Computed values

Compound; Symmetry; Case; Functional; Remark; Result
4H-silicon carbide; P6_3mc; B_C-P_C complex, charge-state-specific ground-state geometry; r²SCAN; not checked against measurements; "min eig(P_ij), elastic dipole tensor, q = +1, E_F − E_VBM = 0 (positive for expansion) 16.4 eV; intermediate principal value of the elastic dipole tensor (positive = expansive) for charge state +1, Fermi level at the VBM 24.0 eV; most positive principal value of the elastic dipole tensor for charge state +1, Fermi level pinned at the VBM (positive for an expansive defect) 28.2 eV"
beta-silicon nitride; -; point defect Sb_N, charge-state-specific ground-state geometry; DD-r2SCAN; not checked against measurements; "lowest eigenvalue of the elastic dipole tensor in charge state 0 (positive for lattice expansion) 8.3 eV; intermediate eigenvalue of the elastic dipole tensor in charge state 0 (positive for lattice expansion) 27.7 eV; highest principal component of the elastic dipole tensor, P_max (charge state 0, positive for expansion of the host) 42.7 eV"
sapphire (aluminum oxide); -; point defect Cu_Al, charge-state-specific ground-state geometry; r²SCAN; "the supercell may bias an open shell's anisotropy; not checked against measurements"; "min eig(P_ij), elastic dipole tensor, q = -1, E_F − E_VBM = 0 (positive for expansion) 1.4 eV; intermediate principal value of the elastic dipole tensor (positive = expansive) for charge state -1, Fermi level at the VBM 9.9 eV; most positive principal value of the elastic dipole tensor for charge state -1, Fermi level pinned at the VBM (positive for an expansive defect) 13.4 eV"
diamond cubic silicon; -; N_Si-Sn_Si complex, charge-state-specific ground-state geometry; HSE; -; "min eig(P_ij), elastic dipole tensor, q = -1, E_F − E_VBM = 0 (positive for expansion) -14.4 eV; intermediate principal value of the elastic dipole tensor (positive = expansive) for charge state -1, Fermi level at the VBM -14.4 eV; most positive principal value of the elastic dipole tensor for charge state -1, Fermi level pinned at the VBM (positive for an expansive defect) 3.9 eV"
o-hafnia; Pca2_1; point defect In_i, at the energy minimum of the migration path; GGA-PBEsol; "depends on the cell's size; not checked against measurements"; "min eig(P_ij), elastic dipole tensor, q = +3, E_F − E_VBM = 0 (positive for expansion) 23.7 eV; intermediate principal value of the elastic dipole tensor (positive = expansive) for charge state +3, Fermi level at the VBM 27.8 eV; most positive principal value of the elastic dipole tensor for charge state +3, Fermi level pinned at the VBM (positive for an expansive defect) 43.6 eV"
diamond-cubic germanium; Fd-3m; point defect H_i, charge-state-specific ground-state geometry; r²SCAN; -; "min eig(P_ij), elastic dipole tensor, q = -1, E_F − E_VBM = 0 (positive for expansion) 1.8 eV; intermediate principal value of the elastic dipole tensor (positive = expansive) for charge state -1, Fermi level at the VBM 2.1 eV; most positive principal value of the elastic dipole tensor for charge state -1, Fermi level pinned at the VBM (positive for an expansive defect) 2.1 eV"
2H-aluminum nitride; -; Ga_Al-V_Al complex, at the energy minimum of the migration path; HSE; "a rival form or path lies close; not checked against measurements"; "min eig(P_ij), elastic dipole tensor, q = -3, E_F − E_VBM = 0 (positive for expansion) -9.4 eV; intermediate principal value of the elastic dipole tensor (positive = expansive) for charge state -3, Fermi level at the VBM 25.1 eV; most positive principal value of the elastic dipole tensor for charge state -3, Fermi level pinned at the VBM (positive for an expansive defect) 25.1 eV"
HfZrO4; Pc; Cr on Hf's site, an ordered alloy, in its lowest form at each charge; r²SCAN; "the supercell may bias an open shell's anisotropy; not checked against measurements"; "min eig(P_ij), elastic dipole tensor, q = -1, E_F − E_VBM = 0 (positive for expansion) -4.0 eV; intermediate principal value of the elastic dipole tensor (positive = expansive) for charge state -1, Fermi level at the VBM -3.0 eV; most positive principal value of the elastic dipole tensor for charge state -1, Fermi level pinned at the VBM (positive for an expansive defect) 3.4 eV"
beta-gallium(III) oxide; -; point defect Hf_Ga, charge-state-specific ground-state geometry; r²SCAN; not checked against measurements; "min eig(P_ij), elastic dipole tensor, q = +1, E_F − E_VBM = 0 (positive for expansion) 7.6 eV; intermediate principal value of the elastic dipole tensor (positive = expansive) for charge state +1, Fermi level at the VBM 8.9 eV; most positive principal value of the elastic dipole tensor for charge state +1, Fermi level pinned at the VBM (positive for an expansive defect) 10.0 eV"
copper; Fm-3m; Mo_Cu-V_Cu complex, at the energy minimum of the migration path; r²SCAN; "a rival form or path lies close; the same calculation in PBEsol missed its lab check"; "lowest eigenvalue of the elastic dipole tensor (positive for lattice expansion) 1.3 eV; median of the three elastic dipole tensor eigenvalues (positive when the crystal tends to expand) 1.3 eV; P_1 (elastic dipole principal values ordered P_1 ≥ P_2 ≥ P_3, positive for dilatation of the crystal) 2.0 eV"
bixbyite indium(III) oxide; Ia-3; point defect Mn_i, at the energy minimum of the migration path; GGA-PBEsol; "the supercell may bias an open shell's anisotropy; not checked against measurements"; "min eig(P_ij), elastic dipole tensor, q = +2, E_F − E_VBM = 0 (positive for expansion) 9.4 eV; intermediate principal value of the elastic dipole tensor (positive = expansive) for charge state +2, Fermi level at the VBM 9.4 eV; most positive principal value of the elastic dipole tensor for charge state +2, Fermi level pinned at the VBM (positive for an expansive defect) 13.0 eV"
IGZO; P2/m; point defect Mg_i, ordered-cation model, at the energy minimum of the migration pathway; HSE; not checked against measurements; "min eig(P_ij), elastic dipole tensor, q = +2, E_F − E_VBM = 0 (positive for expansion) 7.2 eV; intermediate principal value of the elastic dipole tensor (positive = expansive) for charge state +2, Fermi level at the VBM 14.5 eV; most positive principal value of the elastic dipole tensor for charge state +2, Fermi level pinned at the VBM (positive for an expansive defect) 32.0 eV"
diamond (carbon); -; N_C-C_i complex, charge-state-specific ground-state geometry; r²SCAN; -; "min eig(P_ij), elastic dipole tensor, q = -1, E_F − E_VBM = 0 (positive for expansion) 8.5 eV; intermediate principal value of the elastic dipole tensor (positive = expansive) for charge state -1, Fermi level at the VBM 12.9 eV; most positive principal value of the elastic dipole tensor for charge state -1, Fermi level pinned at the VBM (positive for an expansive defect) 65.4 eV"
wurtzite GaN; P63mc; B on Ga's site next to P on N's site, in its lowest form at each charge; DD-r2SCAN; not checked against measurements; "lowest eigenvalue of the elastic dipole tensor in charge state 0 (positive for lattice expansion) -0.5 eV; intermediate eigenvalue of the elastic dipole tensor in charge state 0 (positive for lattice expansion) 0.9 eV; highest principal component of the elastic dipole tensor, P_max (charge state 0, positive for expansion of the host) 5.7 eV"
ZB gallium(III) arsenide; -; point defect P_Ga, charge-state-specific ground-state geometry; HSE; the same atoms are lower as another defect; "lowest eigenvalue of the elastic dipole tensor in charge state 0 (positive for lattice expansion) -3.2 eV; intermediate eigenvalue of the elastic dipole tensor in charge state 0 (positive for lattice expansion) -3.2 eV; highest principal component of the elastic dipole tensor, P_max (charge state 0, positive for expansion of the host) 4.9 eV"
B1 magnesia; -; point defect As_i, at the energy minimum of the migration path; GGA-PBEsol; not checked against measurements; "min eig(P_ij), elastic dipole tensor, q = -1, E_F − E_VBM = 0 (positive for expansion) 35.1 eV; intermediate principal value of the elastic dipole tensor (positive = expansive) for charge state -1, Fermi level at the VBM 41.7 eV; most positive principal value of the elastic dipole tensor for charge state -1, Fermi level pinned at the VBM (positive for an expansive defect) 41.7 eV"